Calculated properties

Calculations on a Si dangling bond (backed by two Si and one O) near the interface of HfO2/SiO2 on Si(001) (model 2) (0.5 Å into the Si from interface 1, the upper (001) face of Si against SiO2, total charge 0, reaction: Si• + H2 → Si-H + H) with HSE06 + transition-state theory with a kT/h prefactor (remark: one path at one site in one model; the released atom ends up bonded, not free; this method missed its lab check) yield a log10 of the zero-point-corrected forward rate per second (at 125 °C) of 2.8, a log10 of the zero-point-corrected forward rate per second (at 400 °C) of 7.2, a log10 of the zero-point-corrected reverse rate per second (at 125 °C) of -8.5 and a log10 of the zero-point-corrected reverse rate per second (at 400 °C) of 0.4.
Calculations on a freestanding (011)-oriented Hf0.5Zr0.5O2 thin film 8 cation layers thick, cut from the ferroelectric orthorhombic Pca2_1 phase (c-axis polarization, alternating hafnium and zirconium planes, H2O uptake of 2 per 37 Å² per side) with r²SCAN+rVV10 (remark: not checked against measurements; it may have no barrier to the lower form; only metastable) yield a mean bond length of O bound to 3 cations (at the polarization's positive face) of 2.11 Å, a mean Bader charge of O bound to 3 cations (at the polarization's positive face) of -1.31 e, a mean bond length of OH bound to 1 cation (at the polarization's positive face) of 2.07 Å, a mean Bader charge of OH bound to 1 cation (at the polarization's positive face) of -0.70 e, a mean bond length of OH bound to 2 cations (at the polarization's positive face) of 2.21 Å and a mean Bader charge of OH bound to 2 cations (at the polarization's positive face) of -0.72 e.
With HSE06 ΔSCF on r²SCAN+rVV10 geometries, we obtain for a C atom (in C4H10Ga; bonded to 2 H, C and Ga; one of 2 alike) of the adsorbed product of the step O-H* + GaEt3 → O-GaEt2* + C2H6 on hydroxylated wurtzite ZnO(0001) with a bridging OH density of 5.6 × 10¹⁴ cm⁻² (adsorbed at an areal density of 0.92/nm²) (remark: its lab check passed, but had no case like this; the slab has an unscreened polarization field; the slab's own field lowers the top's lines by roughly 0.2 eV against the substrate's; the product may have lower forms) a core-level C 1s binding energy (from the vacuum level of the adsorbate-free surface, calibrated to one measured line) of 287.10 eV.
With r2SCAN meta-GGA, we obtain for Sc-site Ni (Ni_Sc) in cubic Al3Sc intermetallic [Pm-3m] (rich limits from the elemental reference phases or the onset of spontaneous vacancy formation, neglecting secondary compound phases) (remark: not checked against measurements) a solution energy (Al-rich, Ni from bulk Ni) of 0.13 eV and a solution energy (Sc-rich, Ni from bulk Ni) of 2.10 eV.
With transition-state theory on rev-vdW-DF2//r²SCAN+rVV10, we obtain for bis(cyclopentadienyl)dimethylhafnium adsorbed on bare Pt(111) (1.07 nm² cell, gas at 10 Pa) (remark: this method missed its lab check on desorption; a lower, reacted state exists; its electronic state is in doubt) a log10 of the equilibrium fractional coverage by the intact molecule, ignoring reactions (250 °C) of -1.1.
Calculations on the gas-phase dissociation SnMeF⁺ → SnMe + F⁺ with ωB97M-V//ωB97X-D3(BJ) (remark: not checked against measurements) yield a dissociation energy at 0 K of 13.83 eV.
With r²SCAN+rVV10, we obtain for the reaction SiMe3(NMe2) → C5H14NSi* + H* (by C-H scission, on the surface's metal atoms; SiMe3(NMe2) = (dimethylamino)trimethylsilane) on Cu(100), with half a layer of Cl in fourfold hollows (c(2×2)) (1.01 nm² surface unit cell) (remark: not checked against measurements) a reaction energy (from the separated reactants to the adsorbed products) of 0.21 eV.
Calculations on a Cl atom (bonded to Si) of intact adsorbed SiH2Cl2 on amorphous Al2O3 surface with F at an areal density of 7.2 atoms/nm² (adsorbed at an areal density of 0.90/nm²) with PBEsol ΔSCF on r²SCAN+rVV10 geometries (remark: not checked against measurements; one small patch, and a learned potential made the glass; the surface is metastable, as it has a lower form) yield a core-level Cl 2p3/2 binding-energy shift (relative to Cl bonded to Si in gaseous SiH2Cl2) of 0.06 eV.
Calculations on RhF⁻ formation through loss of neutral OH in DEA to gaseous RhF(OH) with B2GP-PLYP-D3(BJ)//ωB97X-D3(BJ) (remark: not checked against measurements; a ground state's spin is unsure) yield a thermochemical threshold energy at 0 K of 2.13 eV.
Calculations on the fifth transition state in the aqueous cleavage of the Si-N bond of Si(NH2)F2-N(SiH3)2 (a cluster model of silicon nitride) by HF with H3O⁺ (3 further explicit waters, etchant at 1 mol/L, its parts already together, associative path; at this point: Si-N breaks) with ωB97M-V/SMD//B3LYP-D4 yield a Si-N Wiberg bond order (bond to the leaving group) of 0.11, an intrinsic atomic orbital charge on the central Si of 1.98 e and an intrinsic atomic orbital charge on the leaving N of -1.15 e.
With r²SCAN with HSE06 band edges, we obtain for C-site H (H_C) in 4H-SiC (at the 2a Wyckoff position with 4 Si nearest neighbours, average distance 1.89 Å) a zero phonon line (hole capture at charge 0) of 2.02 eV, a relaxation energy (hole capture at charge 0) of 0.45 eV, a mean phonon energy (hole capture at charge 0) of 76 meV, a lower bound on the Huang Rhys factor (hole capture at charge 0) of 5.9, a classical barrier to nonradiative capture (hole capture at charge 0) of 1.39 eV and an emission width at 300 K (hole capture at charge 0) of 0.46 eV.
Calculations on the aqueous cleavage of the Si-O bond of Si(OH)3-OH by HF (3 further explicit waters, etchant at 1 mol/L, associative path) with PBE0-D3(BJ)/SMD//B3LYP-D4 (remark: this method missed its lab check) yield a Gibbs energy barrier at 25 °C (largest rise from the reactants or any minimum reached first) of 66.2 kJ/mol and a log10 of the Eyring rate per bond in s⁻¹ (25 °C, 1 mol/L of etchant) of 1.2.
Calculations on the reaction Cl(g) → Cl(surface) on bare Pd(110) following chlorine adsorption, 14.0 × 10¹⁴ cm⁻² Cl added (surface unit cell of 0.86 nm²) with RPBE//r²SCAN+rVV10 (remark: r2SCAN+rVV10 missed its lab check; a rebuilt layer, which a real surface needn't reach; its electronic state is in doubt; r2SCAN+rVV10's magnetism here may be an artefact) yield a mean reaction energy (from zero up to this coverage) of -2.18 eV.
Calculations on HfO2 (polar orthorhombic Pca2₁) doped with Sr on 6.25% of the cation sublattice and charge-balanced by vacancies on 3.12% of O sites (zero external stress, random alloy modelled by one Hf30Sr2O62 SQS) with HSE06 hybrid DFT (remark: not checked against measurements) yield a Hill bulk modulus of 196 GPa and a Hill shear modulus of 101 GPa.
With r²SCAN+rVV10//rev-vdW-DF2, we obtain for the reaction PtCl2(CO)2* → PtCl2(CO)* + CO* on Si-terminated PtSi(011) (axes b < a < c) (remark: the same calculation in rev-vdW-DF2 missed its lab check; it probably has a faster way to split; only an estimate, as no saddle converged) an energy of the transition state relative to the gas-phase reactant of -2.00 eV.
With r²SCAN+rVV10//rev-vdW-DF2, we obtain for cyclo[C(CH2CH3)(SiH)CHCHCHCH] adsorbed on Ni/Si-terminated NiSi(010) (axes b < a < c) (remark: the same calculation in rev-vdW-DF2 missed its lab check) a formation energy (against CH4(g), SiH4(g) and H2(g)) of 5.26 eV.